First-principles data

r2SCAN+rVV10 run on isolated slab with 6 metal-atom layers built from bulk ferroelectric Pca21 ZrO2 in the (001) orientation, polar axis [001], 3 H2O added to each side of the 27 Å² surface cell, positive and negative refer to the as-cut polarization (remark: not checked against measurements; the film left that phase as it relaxed, and what it became depends on the search) finished: mean bond length in cation layer 1 (counted from the polarization's positive face) = 2.139 Å, mean bond length in cation layer 2 (counted from the polarization's positive face) = 2.129 Å, mean bond length in cation layer 3 (counted from the polarization's positive face) = 2.128 Å, mean bond length in cation layer 4 (counted from the polarization's positive face) = 2.128 Å, mean bond length in cation layer 5 (counted from the polarization's positive face) = 2.130 Å, mean bond length in cation layer 6 (counted from the polarization's positive face) = 2.135 Å
r2SCAN+rVV10 run on substrate-free Hf0.5Zr0.5O2 film 8 cation layers thick, cut parallel to the (-101) plane of the monoclinic P21/c crystal, Hf planes alternating with Zr planes, NH3 coverage: 1 per 35 Å² cell on each face (remark: not checked against measurements) finished: mean bond length in cation layer 1 (counted from the surface, mean of both faces) = 2.100 Å, mean bond length in cation layer 2 (counted from the surface, mean of both faces) = 2.132 Å, mean bond length in cation layer 3 (counted from the surface, mean of both faces) = 2.137 Å, mean bond length in cation layer 4 (counted from the surface, mean of both faces) = 2.135 Å
r2SCAN+rVV10 run on freestanding (101)-oriented tetragonal HfO2 (P42/nmc) thin film with a thickness of 5 cation layers, indexing cell 3.6 Å × 3.6 Å × 5.2 Å, H2O uptake of 1 per 45 Å² per side (remark: not checked against measurements) finished: mean bond length in cation layer 1 (counted from the surface, mean of both faces) = 2.119 Å, mean bond length in cation layer 2 (counted from the surface, mean of both faces) = 2.143 Å, mean bond length in cation layer 3 (counted from the surface, mean of both faces) = 2.146 Å